Simulation summary

HfMo2Se4Te2 (Cm)
functional: HSE06
remark: doubtful: it includes the strain energy of another functional's geometry
E_f: -0.70 eV/atom

Ta3Ru4Cu (Pmmm)
functional: MACE-MPA-0 (machine-learned potential)
E_f: -0.32 eV/atom

Pb4SrTe5 (R-3m)
functional: PET-MAD-S 1.6 (machine-learned potential)
E_f: -0.82 eV/atom

CuGe2SSe2 (Imm2)
functional: SOGGA11
E_f: -0.19 eV/atom

FeCdGa5 (Ama2)
functional: r²SCAN
E_f: 0.12 eV/atom

MgAg5 (P-62m)
functional: OFR2
E_f: -0.09 eV/atom

MgAg4P2 (P42/mnm)
functional: MACE-MPA-0 (machine-learned potential)
E_f: -0.02 eV/atom

Mg3HgZn4Te8 (P3m1)
functional: HSE06
E_f: -0.71 eV/atom

SrZn5 (F-43m)
functional: LDA
E_f: -0.03 eV/atom

Fe3InSn2 (P6/mmm)
functional: SCAN
remark: not the ground state
E_f: -0.01 eV/atom

KCuMnCl6 (P312)
functional: r2SCAN+rVV10
E_f: -1.35 eV/atom

Sc5SeP4 (R-3m)
functional: r2SCAN+rVV10
E_f: -1.81 eV/atom

ZnTaNi2 (P4/mmm)
functional: r2SCAN+rVV10
E_f: -0.22 eV/atom

SrIn (R-3m), starting prototype: CuPt
functional: RPA@r2SCAN
E_f: -0.22 eV/atom

Tl2Ag2SeS (Ima2)
functional: r²SCAN
E_f: -0.29 eV/atom

Nb2TaSiGe5 (C2)
functional: PBEsol
E_f: -0.44 eV/atom